Computed values

compound; space group; method; result
trigonal Tl3AcOs2O9; P-3m1, #164; DFT (r2SCAN); "Drude plasma energy ħΩ_p 1.53 eV; rms Fermi velocity ⟨v_F²⟩^(1/2) 1.73 ×10⁵ m/s; electrical resistivity times electron MFP 38.9 ×10⁻¹⁶ Ω m²; minimum plasma energy ħω_p 0.97 eV; ħω_p (max) 1.75 eV; ρ0λ along the best axis 30.7 ×10⁻¹⁶ Ω m²"
rhombohedral Ba2FeIr3O12; R-3m, #166; DFT (r2SCAN); "Drude plasma energy ħΩ_p 1.26 eV; rms Fermi velocity ⟨v_F²⟩^(1/2) 1.88 ×10⁵ m/s; electrical resistivity times electron MFP 62.9 ×10⁻¹⁶ Ω m²; minimum plasma energy ħω_p 1.17 eV; ħω_p (max) 1.43 eV; ρ0λ along the best axis 50.5 ×10⁻¹⁶ Ω m²"
orthorhombic CaAu8Sn2; Immm, #71; DFT (r2SCAN); "Drude plasma energy ħΩ_p 5.38 eV; rms Fermi velocity ⟨v_F²⟩^(1/2) 8.66 ×10⁵ m/s; electrical resistivity times electron MFP 15.4 ×10⁻¹⁶ Ω m²; minimum plasma energy ħω_p 4.67 eV; ħω_p (max) 6.46 eV; ρ0λ along the best axis 11.2 ×10⁻¹⁶ Ω m²"
Zr3Fe4Ge2; P-62m; DFT (r2SCAN); "Drude plasma energy ħΩ_p 2.20 eV; rms Fermi velocity ⟨v_F²⟩^(1/2) 2.04 ×10⁵ m/s; electrical resistivity times electron MFP 22.7 ×10⁻¹⁶ Ω m²; minimum plasma energy ħω_p 1.66 eV; ħω_p (max) 3.00 eV; ρ0λ along the best axis 13.0 ×10⁻¹⁶ Ω m²"
AgZn3; Cmcm; DFT (r2SCAN); "Drude plasma energy ħΩ_p 8.50 eV; rms Fermi velocity ⟨v_F²⟩^(1/2) 14.0 ×10⁵ m/s; electrical resistivity times electron MFP 9.74 ×10⁻¹⁶ Ω m²; minimum plasma energy ħω_p 8.25 eV; ħω_p (max) 8.72 eV; ρ0λ along the best axis 9.15 ×10⁻¹⁶ Ω m²"
cubic CoNi3Si8; Pm-3m, #221; DFT (r2SCAN); "Drude plasma energy ħΩ_p 4.79 eV; rms Fermi velocity ⟨v_F²⟩^(1/2) 9.11 ×10⁵ m/s; electrical resistivity times electron MFP 21.2 ×10⁻¹⁶ Ω m²"
hexagonal NpPt3; P6_3/mmc, #194; DFT (r2SCAN); "Drude plasma energy ħΩ_p 1.51 eV; rms Fermi velocity ⟨v_F²⟩^(1/2) 2.18 ×10⁵ m/s; electrical resistivity times electron MFP 59.9 ×10⁻¹⁶ Ω m²; minimum plasma energy ħω_p 1.35 eV; ħω_p (max) 1.80 eV; ρ0λ along the best axis 46.5 ×10⁻¹⁶ Ω m²"
orthorhombic Ba2GeN; Pnma, #62; r2SCAN+rVV10; "Drude plasma energy ħΩ_p 1.96 eV; rms Fermi velocity ⟨v_F²⟩^(1/2) 2.30 ×10⁵ m/s; electrical resistivity times electron MFP 31.8 ×10⁻¹⁶ Ω m²; minimum plasma energy ħω_p 1.94 eV; ħω_p (max) 1.97 eV; ρ0λ along the best axis 30.5 ×10⁻¹⁶ Ω m²"
monoclinic Ba3Pd2Zn4; C2/m, #12; DFT (r2SCAN); "Drude plasma energy ħΩ_p 3.64 eV; rms Fermi velocity ⟨v_F²⟩^(1/2) 4.41 ×10⁵ m/s; electrical resistivity times electron MFP 18.3 ×10⁻¹⁶ Ω m²; minimum plasma energy ħω_p 3.05 eV; ħω_p (max) 3.96 eV; ρ0λ along the best axis 15.9 ×10⁻¹⁶ Ω m²"
tetragonal Mg2Au6Ga; P4_2/mnm, #136; DFT (r2SCAN); "Drude plasma energy ħΩ_p 5.75 eV; rms Fermi velocity ⟨v_F²⟩^(1/2) 9.74 ×10⁵ m/s; electrical resistivity times electron MFP 15.3 ×10⁻¹⁶ Ω m²; minimum plasma energy ħω_p 5.24 eV; ħω_p (max) 6.66 eV; ρ0λ along the best axis 12.0 ×10⁻¹⁶ Ω m²"
tetragonal Y2CoAl4Si2; I4/mmm, #139; DFT (r2SCAN); "Drude plasma energy ħΩ_p 3.05 eV; rms Fermi velocity ⟨v_F²⟩^(1/2) 5.40 ×10⁵ m/s; electrical resistivity times electron MFP 29.1 ×10⁻¹⁶ Ω m²; minimum plasma energy ħω_p 1.67 eV; ħω_p (max) 3.54 eV; ρ0λ along the best axis 21.5 ×10⁻¹⁶ Ω m²"
tetragonal silver antimony selenide; I4_1/amd, #141; DFT (r2SCAN); "Drude plasma energy ħΩ_p 1.96 eV; rms Fermi velocity ⟨v_F²⟩^(1/2) 5.63 ×10⁵ m/s; electrical resistivity times electron MFP 79.0 ×10⁻¹⁶ Ω m²; minimum plasma energy ħω_p 0.72 eV; ħω_p (max) 2.34 eV; ρ0λ along the best axis 56.4 ×10⁻¹⁶ Ω m²"